Formula & Symmetry & System & Method & Result \\
\hline
SmCo2P2 & I4/mmm & (103) surface & r2SCAN & surface energy per unit area 1.30 J/m2 \\
NaCu3TiSe4 & P-43m & - & ensemble Monte Carlo (on r²SCAN's valleys corrected by HSE06) & maximum electron drift velocity 0.24 10⁷ cm/s; electric field to reach 90% of the maximum electron drift velocity 260 kV/cm; electron drift mobility in the field direction from Monte Carlo simulation 15 cm²/Vs; ensemble-averaged electron energy at a field strength of 100 kV/cm 0.051 eV; electron v_avg from x = 0 to 50 nm under an applied field of 100 kV/cm 0.12 10⁷ cm/s; electron drift velocity under an applied field of 100 kV/cm 0.12 10⁷ cm/s \\
NiV2O5 & Cmcm & temperature: 300 & Boltzmann equation in PET-OMat, on a structure that the potential relaxed and DFT didn't & isotropic average of the lattice thermal conductivity κl at 300 K from MLP-based BTE calculations 3.70 W/m-K; largest principal value of the lattice thermal conductivity tensor at 300 K (machine learning interatomic potential, phonon BTE) 5.04 W/m-K; lattice thermal conductivity along the least conductive direction at 300 K (BTE, machine-learned potential) 2.19 W/m-K; highest-to-lowest directional ratio of lattice thermal conductivity κl at 300 K obtained by solving the BTE with a machine learning potential (MLP) 2.30; isotropic average of κl at 300 K in the absence of isotopic disorder (MLFF-based Boltzmann transport calculation) 3.71 W/m-K; average phonon linewidth-to-frequency ratio at 300 K from the Boltzmann transport equation with a machine-learned interatomic potential 3.84 % \\
MgHgTeSe & R3m & - & r²SCAN's bands fitted to HSE06's (with spin-orbit coupling) & Eg used (HSE06+SOC) 0.75 eV \\
barium digermanate & Cmce & - & r2SCAN & LTC in the direction of easiest heat flow at 300 K from the phonon Boltzmann equation at the r2SCAN level 6.70 W/m-K \\
tetraphosphorus triselenide & Pnma & - & HSE06+D3 & calculated min. direct gap 2.14 eV; ρ_calc 3.54 g/cm³; formation energy ΔEcp relative to the most competing phases 38 meV per atom \\
Sc3RuSi3 & Pnma & (101) surface & r2SCAN & surface energy per unit area 1.63 J/m2 \\
BaSb2O(BO3)2 & Cmcm & - & r2SCAN & magnetic moment per atom 0.00 μB/atom \\